Calculated properties

HSE06 on r2SCAN+rVV10 geometries predicts that Hf0.5Zr0.5O2:Ca (Pca2₁, 3.12% cation-site substitution, 1.56% of O sites vacant for charge balance) ((001) layer, +3% biaxial strain, one quasi-random Zr16Hf15CaO63 structure, lowest polarization-inversion path found with no constraint on the path, 32 formula units) (remark: not checked against measurements; the path passes a structure below both polar states; its saddle is one of uniform reversal) has a ΔEsw (switching barrier) of 0.7 meV per formula unit.
r2SCAN meta-GGA gives polar orthorhombic Hf0.5Zr0.5O2 with Ce substituting for 6.25% of the cations (film orientation (001), biaxial strain -2%, one Hf15Zr15Ce2O64 SQS, switching path: uniform, via Pbcm, oxygen through the cation planes) (remark: not checked against measurements) a ΔEsw (switching barrier) of 137.3 meV per formula unit, an energy of the switched state relative to the initial state, with the dopant sites unchanged of -0.2 meV per formula unit and a ½ΔP on switching, c-axis component of 68.4 μC/cm².
GGA-PBEsol gives polar orthorhombic (Pca21) HfO2 ((001) film at +3% biaxial strain, uniform polarization reversal with oxygen crossing the cation planes, through Pbcm) (remark: not checked against measurements) a ΔEsw (switching barrier) of 173.5 meV per formula unit and a ½ΔP on switching, c-axis component of 73.0 μC/cm².
r2SCAN+rVV10 predicts that wurtzite-structure AlN with 8.33% of its cation sites occupied by La (Al44La4N48 SQS (one configuration), (0001) film strained biaxially by 0%, homogeneous +P to -P or reverse switching through the layered hexagonal structure) (remark: not checked against measurements) has a ΔEsw (switching barrier) of 446.0 meV per formula unit, an energy of the switched state relative to the initial state, with the dopant sites unchanged of 1.0 meV per formula unit and a ½ΔP on switching, c-axis component of 127.2 μC/cm².
DFT-LDA gives polar orthorhombic (Pca21) HfO2 with W on 12.5% of the cation sites and compensating vacancies on 6.25% of the cation sites (stress-free, one quasi-random Hf26W4O64 cell, uniform polarization reversal through the tetragonal structure) (remark: not checked against measurements; the tetragonal structure is distorted) a ΔEsw (switching barrier) of 89.6 meV per formula unit, an energy of the switched state relative to the initial state, with the dopant sites unchanged of 29.2 meV per formula unit and a ½ΔP on switching, c-axis component of 56.2 μC/cm².
r2SCAN meta-GGA predicts that HfO2:Gd (Pca2₁, 12.5% cation-site substitution, 3.12% of O sites vacant for charge balance) (zero stress, single Hf28Gd4O62 SQS cell, homogeneous polarization switching with polar and spacer layers interchanged) (remark: not checked against measurements) has a ΔEsw (switching barrier) of 50.0 meV per formula unit, an energy of the switched state relative to the initial state, with the dopant sites unchanged of 43.5 meV per formula unit and a ½ΔP on switching, c-axis component of 41.1 μC/cm².
HSE06 on r2SCAN+rVV10 geometries gives wurtzite GaN carrying Mg on the cation sublattice at 2.08% site occupancy and O on the anion sublattice at 2.08% site occupancy (σ = 0, Ga47MgN47O SQS (one configuration), homogeneous P reversal, wurtzite → h-BN-like → inverted wurtzite) (remark: not checked against measurements) a ΔEsw (switching barrier) of 468.5 meV per formula unit.
DFT-LDA predicts that polar orthorhombic Hf0.25Zr0.75O2 with Ge substituting for 6.25% of the cations (stress-free, single Zr23Hf7Ge2O64 special quasirandom structure, collective polarization reversal through the Pbcm intermediate with oxygen crossing the cation planes) (remark: not checked against measurements) has a ΔEsw (switching barrier) of 142.2 meV per formula unit, an energy of the switched state relative to the initial state, with the dopant sites unchanged of 0.4 meV per formula unit and a ½ΔP on switching, c-axis component of 75.3 μC/cm².
HSE06 on r2SCAN+rVV10 geometries gives wurtzite AlN with Mg on 16.7% of the cation sites and Ti on 16.7% of the cation sites (stress-free, one quasi-random Al32Mg8Ti8N48 cell, uniform polarization reversal through the layered hexagonal structure) (remark: not checked against measurements) a ΔEsw (switching barrier) of 94.1 meV per formula unit.
HSE06 on r2SCAN+rVV10 geometries predicts that polar orthorhombic (Pca21) HfO2 with Lu on 6.25% of the cation sites and Nb on 6.25% of the cation sites (stress-free, one quasi-random Hf28Lu2Nb2O64 cell, uniform polarization reversal through the tetragonal structure) (remark: not checked against measurements) has a ΔEsw (switching barrier) of 63.3 meV per formula unit.
r2SCAN+rVV10 gives Hf0.5Zr0.5O2:Gd (Pca2₁, 6.25% cation-site substitution, 1.56% of O sites vacant for charge balance) ((111) layer, +3% biaxial strain, one quasi-random Hf15Zr15Gd2O63 structure, lowest polarization-inversion path found with no constraint on the path, 32 formula units) (remark: not checked against measurements) a ΔEsw (switching barrier) of 12.1 meV per formula unit.
r2SCAN meta-GGA predicts that wurtzite-structure GaN with 16.7% of its cation sites occupied by Sc ((0001) layer, -2% biaxial strain, one quasi-random Ga40Sc8N48 structure, lowest polarization-inversion path found with no constraint on the path, 48 formula units) (remark: not checked against measurements) has a ΔEsw (switching barrier) of 108.6 meV per formula unit.